{"formula": "AlIn2GaO6", "sg": "P-6m2", "xc": "DFT-r2SCAN", "computed band gap [eV]": 2.51}
{"formula": "MnCuZn6", "sg": "P4/mmm", "xc": "mTASK", "computed band gap [eV]": 0.00}
{"formula": "Sr2TaO4", "sg": "I4/mmm", "case": "at 2 GPa", "xc": "DFT (LDA)", "computed band gap [eV]": 0.00}
{"formula": "TiTaCN", "sg": "P31m", "case": "on the lattice of VTaCN", "xc": "HSEsol", "computed band gap [eV]": 0.00}
{"formula": "SnSi5", "sg": "I-4m2", "case": "+3% uniaxial strain along [001], other dimensions held", "xc": "revPBE0", "computed band gap [eV]": 1.52}
{"formula": "Ga3B4P7", "sg": "I-4m2", "case": "at 6 GPa", "xc": "DFT-HSE06", "computed band gap [eV]": 0.99}
{"formula": "In4NAs3", "sg": "Amm2", "xc": "HSEsol", "computed band gap [eV]": 0.00}
{"formula": "Sr2PtO4", "sg": "Imma", "case": "on the lattice of Ca2PtO4", "xc": "DFT-PBEsol", "computed band gap [eV]": 1.06}
{"formula": "MgZn4S4Se", "sg": "R3m", "case": "+3% biaxial strain in the (0001) plane", "xc": "DFT-HSE06", "computed band gap [eV]": 2.72}
{"formula": "Mg5SSeTe3", "sg": "R3m", "case": "-1.6% uniaxial strain along [0001]", "xc": "DFT-r2SCAN", "computed band gap [eV]": 2.38}
{"formula": "BaCaAg2AsP", "sg": "C2/m", "xc": "GW (G0W0 from r2SCAN)", "computed band gap [eV]": 0.33}
{"formula": "NaCuInGaTe4", "sg": "I-4", "xc": "DFT-r2SCAN", "computed band gap [eV]": 0.74}
{"formula": "Ga6AlSb7", "sg": "R3m", "xc": "DFT-PBEsol", "remark": "doubtful: the gap is so narrow that the bands may be crossed or inverted", "computed band gap [eV]": 0.10}
{"formula": "KNaTl2Si2", "sg": "P4mm", "xc": "LAK", "computed band gap [eV]": 0.00}
{"formula": "MgZnSi2Sb3P", "sg": "P1", "case": "-0.8% uniaxial strain along [001]", "xc": "PBEsol+D3(BJ)", "computed band gap [eV]": 0.55}
{"formula": "CN", "sg": "Pnnm", "xc": "HISS", "computed band gap [eV]": 6.39}
{"formula": "GaAlAsSb", "sg": "Pmc21", "case": "+1% biaxial strain in the (100) plane, other dimensions held", "xc": "MVS", "computed band gap [eV]": 1.20}
{"formula": "Y2Zr2GeSi", "sg": "P4mm", "xc": "DFT-HSE06", "computed band gap [eV]": 0.00}
{"formula": "IrRhZnSi", "sg": "F-43m", "xc": "DFT-HSE06", "computed band gap [eV]": 0.00}
{"formula": "Ba8Zn3Cd", "sg": "C2/m", "xc": "HISS", "computed band gap [eV]": 0.00}
{"formula": "c-Zr3N4", "sg": "I-43d", "xc": "rSCAN", "computed band gap [eV]": 0.99, "experiment": "band gap = 1.6 eV (cubic (c-Zr3N4))"}
{"formula": "Ba2Pt2ZnCd", "sg": "C2/m", "xc": "DFT-r2SCAN", "computed band gap [eV]": 0.00}
{"formula": "Ti2Ge5C7", "sg": "R3m", "case": "+1.2% biaxial strain in the (0001) plane", "xc": "r2SCAN0", "computed band gap [eV]": 2.33}
{"formula": "Ba3PtAu2P3", "sg": "R32", "xc": "DFT-PBEsol", "computed band gap [eV]": 0.00}
{"formula": "Cs4BeSb2", "sg": "R-3m", "xc": "r2SCAN0", "computed band gap [eV]": 2.40}
{"formula": "MgTiPtCu", "sg": "F-43m", "case": "on the lattice of MgTiPtPd", "xc": "HSE12s", "computed band gap [eV]": 0.00}
{"formula": "KRb3BeP2", "sg": "R3m", "xc": "DFT-PBEsol", "computed band gap [eV]": 1.02}
{"formula": "SrZn2O3", "sg": "Immm", "xc": "DFT-HSE06", "computed band gap [eV]": 2.99}
{"formula": "Pb3Ge2Se2Te3", "sg": "R3m", "xc": "DD-r2SCANH", "computed band gap [eV]": 1.09}
{"formula": "Ga2Al2B3Sb7", "sg": "I-4m2", "xc": "r2SCAN0+SOC", "computed band gap [eV]": 1.09}
{"formula": "Cs2CdSnI6", "sg": "Fm-3m", "xc": "DFT-HSE06", "computed band gap [eV]": 1.15}
{"formula": "Ga4PAs2Sb", "sg": "R3m", "xc": "DFT-HSE06", "computed band gap [eV]": 0.45}